crystal  case  functional  remark  result
amorphous indium zinc oxide with an atomic In:Zn ratio of 1:2  In atom (neighbours O at 2.04, 2.12, 2.16, 2.19 and 2.20 Å; nearest metal Zn at 3.03 Å; 3.57 Å from the defect) at an O vacancy holding two H (charge +1; as two H on metals; the missing O was bonded to 2 In and 2 Zn; nearest metals Zn at 1.9 Å, In at 2.1 Å, In at 2.3 Å, Zn at 3.0 Å and Zn at 3.4 Å)  r2SCAN  a learned potential made the glass; this form is never the stable one in HSE06  net s spin on the atom (in its PAW sphere) -0.001 electrons; net p spin on the atom (in its PAW sphere) -0.001 electrons; net d spin on the atom (in its PAW sphere) 0.001 electrons
amorphous multicomponent oxide with In, Ga and Zn cations in a mole ratio of 1:1:2  O atom (neighbours Zn at 1.95 Å (which has 4 O), In at 2.16 Å (5 O), In at 2.17 Å (5 O); 3.26 Å from the defect) at an O vacancy holding one H (charge 0; as H on metal; the missing O was bonded to 1 In, 1 Ga and 2 Zn; nearest metals In at 2.0 Å, In at 2.0 Å, Zn at 2.1 Å, Ga at 2.6 Å and Zn at 3.3 Å)  LAK on r2SCAN geometries  a learned potential made the glass; it may ionize in a larger cell; this form is never the stable one in HSE06  net s spin on the atom (in its PAW sphere) 0.009 electrons; net p spin on the atom (in its PAW sphere) 0.045 electrons
amorphous multicomponent oxide with In, Ga and Zn cations in a mole ratio of 4:1:1  H atom (neighbours In at 1.80 Å (which has 4 O), In at 2.35 Å (4 O); nearest O at 2.66 and 2.70 Å) at an O vacancy holding one H (charge 0; as H on metal; the missing O was bonded to 3 In and 1 Ga; nearest metals In at 2.1 Å, In at 2.4 Å, Ga at 2.6 Å, In at 3.0 Å and In at 3.0 Å)  LAK on r2SCAN geometries  a learned potential made the glass; this form is never the stable one in HSE06  net s spin on the atom (in its PAW sphere) 0.013 electrons
amorphous multicomponent oxide with In, Ga and Zn cations in a mole ratio of 1:3:6  Ga atom (neighbours O at 1.81, 1.81, 1.87 and 1.99 Å; nearest metal Zn at 2.87 Å; 5.68 Å from the defect) at an O vacancy holding one H (charge 0; as H on metal; the missing O was bonded to 1 Ga and 3 Zn; nearest metals Ga at 1.8 Å, Zn at 1.9 Å, Zn at 2.2 Å, Zn at 2.7 Å and Zn at 3.3 Å)  HSE06 on r2SCAN geometries  a learned potential made the glass; this form is never the stable one in HSE06  net s spin on the atom (in its PAW sphere) 0.005 electrons; net p spin on the atom (in its PAW sphere) 0.021 electrons; net d spin on the atom (in its PAW sphere) 0.018 electrons
amorphous multicomponent oxide with In, Ga and Zn cations in a mole ratio of 3:1:2  O atom (neighbours Zn at 2.00 Å (which has 4 O), Zn at 2.05 Å (4 O), In at 2.11 Å (5 O), In at 2.20 Å (5 O); 2.52 Å from the defect) at interstitial H (charge 0; as H on metal; nearest metals Zn at 1.9 Å, In at 2.1 Å, In at 2.4 Å, Zn at 2.8 Å and In at 3.3 Å)  r2SCAN  a learned potential made the glass; the structure isn't a minimum in HSE06; this form is never the stable one in HSE06  net s spin on the atom (in its PAW sphere) 0.003 electrons; net p spin on the atom (in its PAW sphere) 0.093 electrons
a-InGaZnO4 cooled at a rate of 3 × 10¹² K/s  O atom (neighbours Ga at 1.87 Å (which has 4 O), Ga at 1.98 Å (5 O), In at 2.16 Å (5 O); 2.53 Å from the defect) at interstitial H (charge 0; as H on metal; nearest metals In at 2.0 Å, Ga at 2.1 Å, Ga at 2.7 Å, Ga at 2.7 Å and In at 2.8 Å)  HSE06 on r2SCAN geometries  a learned potential made the glass; the structure isn't a minimum in HSE06; this form is never the stable one in HSE06  net s spin on the atom (in its PAW sphere) 0.002 electrons; net p spin on the atom (in its PAW sphere) 0.077 electrons
amorphous multicomponent oxide with In, Ga and Zn cations in a mole ratio of 1:1:4  O atom (neighbours Zn at 1.97 Å (which has 5 O), Zn at 1.97 Å (4 O), Zn at 2.00 Å (4 O); H at 2.26 Å; 2.26 Å from the defect) with the most spin in its sphere at interstitial H (charge 0; as H on metal; nearest metals Zn at 1.8 Å, Zn at 1.9 Å, Zn at 2.9 Å, Zn at 2.9 Å and Ga at 3.2 Å)  LAK on r2SCAN geometries  a learned potential made the glass; this form is never the stable one in HSE06  net s spin on the atom (in its PAW sphere) 0.009 electrons; net p spin on the atom (in its PAW sphere) 0.256 electrons
amorphous multicomponent oxide with In, Ga and Zn cations in a mole ratio of 2:3:1  In atom (neighbours O at 2.08, 2.13, 2.14, 2.25, 2.27 and 2.33 Å; nearest metal Ga at 3.18 Å; 4.26 Å from the defect) at an O vacancy holding one H (charge 0; as H on metal; the missing O was bonded to 1 In and 2 Ga; nearest metals In at 1.8 Å, Ga at 1.9 Å, Ga at 2.4 Å, Zn at 2.8 Å and In at 3.0 Å)  LAK on r2SCAN geometries  a learned potential made the glass; this form is never the stable one in HSE06  net s spin on the atom (in its PAW sphere) 0.002 electrons; net p spin on the atom (in its PAW sphere) 0.002 electrons; net d spin on the atom (in its PAW sphere) 0.001 electrons